Calculations on Mo deposition on a Mo(110) substrate by thermal ALD with sequential exposures to Mo(η6-ethylbenzene)2 and (CH3)2NNH2 (doses: 10 Pa for 2 s then 100 Pa for 10 s, with 5 s purges, PhEt: ethylbenzene) with a mean-field microkinetic model on RPBE//rev-vdW-DF2 (worse than guessing on published processes) (remark: this model missed its lab check; the model has no sink for the precursor's carbon, so any that stays limits growth; saturation is unsure, as dense layers rebuild the surface; no growth of Mo, with solid Mo2C favoured; that may be false, as this functional puts deposition too far uphill) yield a net Mo GPC at 200 °C of 0.00 atoms/nm², a net Mo GPC at 300 °C of 0.00 atoms/nm² and a net Mo GPC at 400 °C of 0.00 atoms/nm².
Calculations on an O atom (bonded to 3 In and 1 Ga; 2.67 Å from the defect) at an O vacancy (charge +2; the missing O was bonded to 3 In and 1 Ga; nearest metals Ga at 2.1 Å, In at 2.3 Å, In at 2.4 Å, In at 2.5 Å and Zn at 3.1 Å) in InGaZnO4 with an amorphous structure with r2SCAN (remark: not checked against measurements; a learned potential made the glass; includes a lasting rearrangement of the glass; without the cell's charged background, about 0.2 eV higher per unit of positive charge; with the core hole its sign may differ) yield a ΔEB(O 1s, initial state) with respect to the pristine-film O average of 0.83 eV and an initial-state ΔBE(O 1s) vs. the same atom without the defect of 0.46 eV.
Calculations on zinc-blende-type GaN alloyed with Ti, with cation-site fractions of 18.8% Ti and 6.25% compensating vacancies (stress-free, one quasi-random Ga36Ti9N48 cell) with LDA (remark: not checked against measurements) yield an a-axis length of 4.477 Å.
With HISS, we obtain for O_i in a-In-Ga-O (In:Ga = 3:1) (at a site where it rests at charge 0 as a peroxide ion, with O bonded to Ga at 2.04 Å, In at 2.14 Å, and O bonded to In at 2.16 Å, In at 2.32 Å, In at 2.40 Å) (remark: a learned potential made the glass; not checked against measurements, and a related check on crystals missed; one site in one model) an Ec − ε(-2/0) of 0.89 eV and an ε(-2/0) − Ev of 2.33 eV.